Calculated properties

With r2SCAN, we obtain for RbRaF6 [Pm-3] (+2% uniaxial strain along [001]) a softest optical mode frequency at q = 0 (negative if unstable) of 69.68 cm-1.